## single Os adatom on clean GaN(10-10)
HSE06//r2SCAN+rVV10 results
remark: the same calculation in r2SCAN+rVV10 missed its lab check on barriers; the adatom is metastable, as it's lower once it enters or rearranges the surface; it may sink or react before it hops; assumes that the spin changes freely along the path; functionals disagree on its spin
hopping diffusion barrier E_hop along the next-easiest direction after the easiest: 1.342 eV

## amorphous Ga2O3 network, reaction Ga-O + H2S → Ga-SH + H-O of one molecule with one Ga-O bond, scission of a representative 1.88 Å bond, with 4 O around the attacked gallium and 3 Ga around the leaving oxygen, whose other bonds lie 123° and 136° from it
r2SCAN+rVV10 results
remark: this method missed its lab check on reaction energies; a learned potential made the glass; other bonds change too; the search is unsure in glasses with a metal; the molecule falls apart with no barrier; includes a lasting rearrangement of the glass
energy change on reaction, starting from the free gas and the gas-free glass (negative when favoured): 1.97 eV

## amorphous In-Ga-Zn oxide (In:Ga:Zn = 2:3:1), O atom (bonded to 1 In and 2 Ga; 3.22 Å from the defect) at an O vacancy with one H 2.1 Å away (charge -1; as H on metal; the missing O was bonded to 1 In and 2 Ga; the metals nearest to the vacant site are Ga at 1.6 Å, Ga at 1.6 Å, In at 2.3 Å, Ga at 3.5 Å and Ga at 3.8 Å)
HSE06 on r2SCAN geometries results
remark: such values missed their lab check; a learned potential made the glass; metals trap two of the electrons, and in HSE06 such forms are almost never as stable as charge +1
¹⁷O quadrupolar coupling constant C_Q: 6.37 MHz

## reaction Me-amd* → CH3CNCH3* + CH3N* on Al/Cu-terminated η2-CuAl(001) (axes b < c < a), Me-amd: N,N'-dimethylacetamidinate
optB88-vdW//rev-vdW-DF2 results
remark: not checked against measurements
reaction energy with each species adsorbed separately: 0.30 eV

## amorphous mixed oxide of indium, gallium and zinc in the atomic proportions 3:2:1, Ga atom (bonded to 5 O; 3.60 Å from the defect) at an O vacancy (charge 0; the missing O was bonded to 1 In, 1 Ga and 1 Zn; nearest metals Zn at 2.1 Å, In at 2.3 Å, Ga at 2.5 Å, Ga at 2.6 Å and Zn at 3.2 Å)
LAK on r2SCAN geometries results
remark: such values missed their lab check; a learned potential made the glass
⁷¹Ga C_Q: -4.7 MHz

## vacuum-separated HfO2 (001) slab containing 6 cation planes and constructed from the non-centrosymmetric orthorhombic structure (space group Pca2_1), polar direction c, 1×2 lateral cell, positive face capped with 2 OH⁻ and negative face with 2 H⁺, 2 Lu atoms on the Hf sublattice and 1 vacant O site per 52 Å² cell, dopants confined to the outermost cation layer of the positive-polarity face
r2SCAN+rVV10 results
remark: not checked against measurements; includes a lasting rearrangement of the host
mean doping-induced bond-vector change in cation layer 1 from the positive polar face: 0.54 Å
mean doping-induced bond-vector change in cation layer 2 from the positive polar face: 0.18 Å
mean doping-induced bond-vector change in cation layer 3 from the positive polar face: 0.05 Å
mean doping-induced bond-vector change in cation layer 4 from the positive polar face: 0.02 Å
mean doping-induced bond-vector change in cation layer 5 from the positive polar face: 0.01 Å
mean doping-induced bond-vector change in cation layer 6 from the positive polar face: 0.01 Å

## ferroelectric orthorhombic hafnium oxide, C-on-O substitution (C_{O}), O sublattice position coordinated by 4 Hf atoms, mean separation 2.18 Å, total spin magnetization 1 μB (charge state +3), 0 μB (charge state +2)
r2SCAN + one-dimensional multiphonon theory with HSE06 coupling results
remark: it has rearranged away from the named sites; other routes probably dominate; such values missed their lab check badly, and real capture can be far faster
electron-capture cross section of the +3 charge state at 300 K, direct multiphonon process: 3.2e-20 cm²

## single H adatom on clean TiC(100)
transition-state theory on RPBE with r2SCAN+rVV10's prefactor results
remark: the same calculation in r2SCAN+rVV10 missed its lab check on barriers
single-path hopping rate in the most favorable direction at 25 °C: 4.4e-05 s⁻¹
single-path hopping rate in the most favorable direction at 100 °C: 0.091 s⁻¹
single-path hopping rate in the most favorable direction at 250 °C: 530 s⁻¹
single-path hopping rate in the most favorable direction at 400 °C: 62000 s⁻¹

## zinc-blende GaAs [F-43m], Ir on Ga's site, net spin 0 μB at charge +2 and 1 μB at charge +1
HSE results
remark: such values missed their lab check
Franck–Condon shift dFC in charge state +2, from the geometry of charge state +1: 0.15 eV
Huang–Rhys S of the final charge state +2 after a vertical transition at the geometry of charge state +1: 11
effective phonon energy at charge +2, +2/+1 configuration coordinate: 13 meV
Franck–Condon shift dFC in charge state +1, from the geometry of charge state +2: 0.16 eV
Huang–Rhys S of the final charge state +1 after a vertical transition at the geometry of charge state +2: 11
effective phonon energy at charge +1, +2/+1 configuration coordinate: 13 meV

## B in place of one Al atom 2.9 Å below the Al-terminated NiAl(100) surface
r2SCAN+rVV10 on rescaled rev-vdW-DF2 geometries results
remark: the same calculation in rev-vdW-DF2 missed its lab check on pure metals
segregation energy ΔE_seg referenced to a like site 5.7 Å beneath the surface (negative values favour this site): -0.01 eV

## reaction Sc(CH3NCH2)(N(CH3)2)2* → Sc(N(CH3)2)2* + CH3NCH2* on Sc/Si-terminated ScSi(010) (axes c < a < b)
harmonic transition-state theory on rev-vdW-DF2 results
remark: this method missed its lab check on barriers; further bonds break past the saddle
200 °C forward rate constant, log10(k/s⁻¹): -4.8
300 °C forward rate constant, log10(k/s⁻¹): -1.5
400 °C forward rate constant, log10(k/s⁻¹): 0.8
300 °C reverse rate constant per site at unit coverages, log10(k/s⁻¹): 11.6

## glassy SiO_x at x = 1.5 (Si44O66 structural model), one N2 molecule, lowest-energy interstitial site of one cell, centre 3.11 Å from the nearest pristine host atom, shortest contact with the host N···O 3.08 Å
rev-vdW-DF2 on r2SCAN+rVV10 geometries results
remark: not checked against measurements; the glass is a bond-switching model
dissolution energy (referenced to the free gas, negative if favorable): -0.25 eV

## Ta(CH3)(NH)Cl* dissociation into Ta(NH)Cl* + CH3* on the nitrogen-terminated (10-11) surface of ε-TaN
harmonic transition-state theory on optB88-vdW//rev-vdW-DF2 results
remark: the same calculation in rev-vdW-DF2 missed its lab check on barriers
200 °C forward rate constant, log10(k/s⁻¹): 4.3
300 °C forward rate constant, log10(k/s⁻¹): 5.9
400 °C forward rate constant, log10(k/s⁻¹): 7.0
300 °C reverse rate constant per site at unit coverages, log10(k/s⁻¹): 7.0

## MgO(100) (clean surface), surface Mg atom (bonded to 5 O, and to N of the adsorbate; 0.1 Å above the adsorbate-free surface's top heavy atom; Mg-O 2.03 to 2.31 Å, Mg-adsorbate N 2.45 Å) beside intact adsorbed W(NtBu)2(NMe2)2, surface concentration Γ = 0.57 nm⁻²
HSE06 ΔSCF on r2SCAN+rVV10 geometries results
remark: its lab check passed, but had no case like this; its calibration, in a metal, may not carry over
Mg 2p3/2 binding energy (referenced to the vacuum level of the adsorbate-free surface, calibrated to one measured line): 53.83 eV

## pentamolybdenum trisilicide [I4/mcm], structure type W5Si3, tensile axis ∥ [001], other σij = 0
r²SCAN results
remark: past the first instability in r2SCAN
tensile Cauchy stress σ at a strain of 10%: 22.6 GPa
tensile Cauchy stress σ at a strain of 12.5%: 24.7 GPa
tensile Cauchy stress σ at a strain of 15%: 25.7 GPa
tensile Cauchy stress σ at a strain of 17.5%: 26.6 GPa
tensile Cauchy stress σ at a strain of 20%: 27.5 GPa
tensile Cauchy stress σ at a strain of 22.5%: 28.0 GPa

## N on Si's site with added H near the interface of nitrided SiO2 on 4H-SiC(11-20), 2.3 Å on the 4H-SiC side of interface 1
HSE results
remark: one site in one model; the passivant doesn't stay bonded at the defect; includes a wider rearrangement of the stack; its depth differs with its charge; this method missed its lab check
(+2/0) charge transition level above the VBM of 4H-SiC: 0.96 eV

## Ru growth on Ru(0001) by thermal ALD, half-cycle A: Ru(Me-amd)2(CO)2, half-cycle B: NH3, doses: 10 Pa for 2 s then 100 Pa for 10 s, with 5 s purges, Me-amd: N,N'-dimethylacetamidinate
a mean-field microkinetic model on r2SCAN+rVV10//rev-vdW-DF2 (worse than guessing on published processes) results
remark: this model missed its lab check; the precursor already loosens a ligand as it lands; the model has no sink for the precursor's carbon, so any that stays limits growth; no growth of Ru, with solid C favoured; that may be false, as this functional puts deposition too far uphill
net growth per cycle (GPC) of Ru at 200 °C: 0.030 atoms/nm²

## clean W(110) surface after uptake of 4.7 S atoms/nm², removal of one surface atom as W(g), 0.85 nm² surface cell
RPBE//r2SCAN+rVV10 results
remark: not checked against measurements; an upper bound
energy cost of removal at the easiest site found, with any ligands abstracted from the surface: 8.51 eV

## BHOC(CH3)(CHC(CH3)(O)) on the (100) surface of iridium
rev-vdW-DF2 results
net charge of the adsorbed species by Bader analysis: -0.23 e
work-function difference between the surface with and without the adsorbate, one adsorbate per 1.19 nm²: -0.74 eV
largest harmonic frequency of the adsorbed species: 3051 cm⁻¹

## bare anatase TiO2(101), reaction SiH(NMe2)3 → SiH(NMe2)2* + NMe2* (dissociative adsorption), 1.16 nm² cell
r2SCAN+rVV10 results
product bond length r(Si–O) for the newly formed bond: 1.66 Å
product bond length r(N–Ti) for the newly formed bond: 1.90 Å

## initially bare amorphous Al2O3 surface after substitution of 2 Cl for each of 5.4 O atoms per nm², reaction O(surface) + 2 HCl(g) → 2 Cl(surface) + H2O(g), 1.11 nm² surface cell
RPA@PBEsol//r2SCAN+rVV10 results
remark: not checked against measurements; a rebuilt layer, which a real surface needn't reach; one patch of a glass that a learned potential made
mean differential reaction energy over the range from zero to this coverage: -0.68 eV

## amorphous TeO2, reaction Te-O + NH3 → Te-NH2 + H-O of one molecule with one Te-O bond, at one 1.99 Å bond picked as typical, with the attacked Te bonded to 4 O, and the leaving O to 2 Te at an angle of 123° to the bond
PBE0-D3(BJ) on r2SCAN+rVV10 geometries results
remark: a learned potential made the glass; the attacked bond doesn't fully break
calculated transition-state band gap at Γ: 4.49 eV
calculated supercell band gap at Γ in the product state: 4.37 eV

## hexagonal lanthanum oxide [P-3m1], vanadium-on-La substitution, charge +1, spin 1/2, about Cs symmetry, nucleus: La with 7 O at 2.36 to 2.64 Å, 4.0 Å from the atom with the most spin, mean of 2 alike
DD-PBE0 on HSE06 geometries results
remark: hardly checked against measurements for such a metal; the isotropic part lacks core polarization
isotropic HFCC for lanthanum-139: -1.32 MHz
lanthanum-139 axial hyperfine parameter b (with A∥ = a + 2b): -0.38 MHz

## H3PO4 attack on an YF2(H2O)-OY(OH)2(H2O) cluster representing Y2O3 with Y–O bond rupture in aqueous medium, 3 additional explicit waters, etchant concentration 1 mol/L, via initial coordination of the entering group to the metal
ωB97M-V/SMD//B3LYP-D4 results
remark: this method missed its lab check; includes the metal's uptake of water; the metal may hold too few waters; forms with a further bridge, which can be much lower, were left out
relative Gibbs energy of the pre-reactive complex (25 °C, separated reactants as zero): -142.8 kJ/mol
G(TS1) − G(separated reactants) for Y–O formation at 25 °C: -138.9 kJ/mol
Gibbs free energy of the first intermediate (bond intact, new non-water ligand on the metal) relative to the separated reactants at 25 °C: -181.3 kJ/mol
ΔG_TS2 relative to the free reactants (Y-O bond forming, T = 25 °C): -166.9 kJ/mol
ΔG(IM2) relative to isolated reactants (bond unbroken, new metal-bound group other than H₂O, T = 25 °C): -188.2 kJ/mol
product-complex free energy at 25 °C, referenced to the free reactants: -146.2 kJ/mol